DFT results

r2SCAN meta-GGA predicts that the (110) surface of cubic TiPdZn2 (space group F-43m, cubic) (6.5 Å slab) has a work function Φ of 4.31 eV.
DFT-LDA gives the (100) surface of monoclinic Ga8Al3 (space group C2/m, monoclinic) (4.3 Å slab) (remark: doubtful) a work function Φ of 4.59 eV.
vdW-DF-cx predicts that the (110) surface of monoclinic ordered Sn0.4Si0.2Ge0.4 (space group C2/m, monoclinic) (9.7 Å slab) has a work function Φ of 4.38 eV.
BEEF-vdW predicts that the (100) surface of orthorhombic Ti2C (space group Pnma, orthorhombic) (5.0 Å slab) has a work function Φ of 3.09 eV.
r2SCAN+SOC predicts that the (101) surface of tetragonal La5AgIn4 (space group P4/mmm, tetragonal) (10.9 Å slab) has a work function Φ of 3.60 eV.
r2SCAN meta-GGA predicts that the (100) surface of orthorhombic Ag5Se2S (space group Imm2, orthorhombic) (10.9 Å slab) (remark: doubtful: the cells may differ in a second way, such as a distortion that only some of them made, so their differences needn't come from the stated change) has a work function Φ of 5.45 eV.
GGA-PBEsol predicts that a film with its surfaces parallel to the (100) planes of Ta4WC5 (thickness ≈ 14 Å, indexed as {211} in the underlying cubic cell, V substituted for the outermost Ta) has a work function Φ of 4.45 eV.
HSE06 hybrid DFT predicts that the (001) surface of monoclinic Zr2Ti2C3 (space group C2/m, monoclinic) (15.8 Å slab) has a work function Φ of 3.39 eV.
HSE06 hybrid DFT gives the (10-10) surface of hexagonal TiRuP (space group P-62m, hexagonal) (5.4 Å slab) a work function Φ of 4.03 eV.
HSE06 hybrid DFT gives a film with its surfaces parallel to the (010) planes of Ga (≈12 Å thick, Ga → In substitution at the outermost Ga sites) a work function Φ of 3.96 eV.
GGA-PBEsol predicts that the (101) surface of CaZn (space group Pm-3m) (10.2 Å film) has a work function Φ of 3.11 eV.
GGA-PBEsol gives the (010) surface of Ca2Ir2InSn3 (space group Cm) (8.7 Å film) a work function Φ of 4.00 eV.
r2SCAN meta-GGA gives a film with its surfaces parallel to the (010) planes of Nb3Mo2Ru (thickness ≈ 14 Å, indexed as {110} in the underlying cubic cell, Pt substituted for the outermost Ru) a work function Φ of 4.43 eV.
r2SCAN meta-GGA predicts that the (010) surface of monoclinic La2AgF8 (space group C2/m, monoclinic) (16.9 Å slab) has a work function Φ of 6.20 eV.
SOGGA predicts that the (110) surface of tetragonal WCo2Al (space group P4/mmm, tetragonal) (7.6 Å slab) has a work function Φ of 4.78 eV.
GGA-PBEsol predicts that the (010) surface of MgIn3Sn2 (space group Cmmm) (7.1 Å film) has a work function Φ of 4.09 eV.
SCAN+rVV10 gives the (11-20) surface of rhombohedral Ag4Al3 (space group R3m, rhombohedral) (7.3 Å slab) a work function Φ of 4.40 eV.
r2SCAN meta-GGA gives the (100) surface of tetragonal Cu2InFeSe4 (space group I-42m, tetragonal) (14.1 Å slab) a work function Φ of 5.21 eV.
r2SCAN meta-GGA gives the (100) surface of orthorhombic ZnVO3 (space group Pnma, orthorhombic) (7.7 Å slab) a work function Φ of 4.81 eV.
GGA-PBEsol predicts that the (100) surface of Fe5Ga (space group Cmmm) (7.8 Å film) has a work function Φ of 4.89 eV.
BEEF-vdW gives the (001) surface of orthorhombic TaNb2Ge6 (space group C222, orthorhombic) (6.7 Å slab) a work function Φ of 4.44 eV.
HSE03 gives the (100) surface of monoclinic Au6Ag2Zn3 (space group C2/m, monoclinic) (9.2 Å slab) a work function Φ of 4.51 eV.
r2SCAN meta-GGA gives the (001) surface of monoclinic Ta5Mo2 (space group C2/m, monoclinic) (21.5 Å slab) a work function Φ of 3.74 eV.
GGA-PBEsol gives the (110) surface of Pd2Au2Ag3 (space group C2/m) (3.7 Å film) a work function Φ of 4.80 eV.